Simulation summary

Q: What does WC give for the (11-20) surface plane of trigonal AlBN2 (P3m1) (5.7 Å film)?
A: The conduction band minimum below the vacuum level is 2.7 eV.